DFT results

Q: What does r2SCAN give for orthorhombic V₂AlZn₅ intermetallic (C222, No. 21)?
A: The softest optical mode frequency at q = 0 (negative if unstable) is 69.33 1/cm.